Calculated properties

Compound	Space group	Functional	Result
Al<sub>2</sub>GaBiS<sub>6</sub>	C2/c	r2SCAN+rVV10	number of 6s electrons per bismuth atom in filled states 1.9; bismuth 6s band centre (filled states only, valence band top at zero) -9.49 eV; number of 6p electrons per bismuth atom in filled states 2.1; number of 4s electrons per gallium atom in filled states 1.0; gallium 4s band centre (filled states only, valence band top at zero) -7.44 eV; number of 4p electrons per gallium atom in filled states 1.7
Ta2Co3Si	P63/mmc	r2SCAN meta-GGA	number of 5d electrons per tantalum atom in filled states 4.1; band center ε_5d − E<sub>F</sub> of occupied Ta states -2.87 eV; number of 3d electrons per cobalt atom in filled states 7.9; band center ε_3d − E<sub>F</sub> of occupied Co states -2.14 eV; number of 3p electrons per silicon atom in filled states 3.1; band center ε_3p − E<sub>F</sub> of occupied Si states -4.58 eV
RhNb<sub>4</sub>Ta<sub>4</sub>	I4/mmm	r2SCAN meta-GGA	number of 5d electrons per tantalum atom in filled states 3.9; band center ε_5d − E<sub>F</sub> of occupied Ta states -2.06 eV; number of 4d electrons per niobium atom in filled states 4.3; band center ε_4d − E<sub>F</sub> of occupied Nb states -1.72 eV; number of 4d electrons per rhodium atom in filled states 8.2; band center ε_4d − E<sub>F</sub> of occupied Rh states -3.35 eV
K2ZnGeTe4	I-42m	r2SCAN+rVV10	number of 4p electrons per germanium atom in filled states 2.5; number of 5s electrons per tellurium atom in filled states 1.8; tellurium 5s band centre (filled states only, valence band top at zero) -10.37 eV; number of 5p electrons per tellurium atom in filled states 4.7; tellurium 5p band centre (filled states only, valence band top at zero) -1.74 eV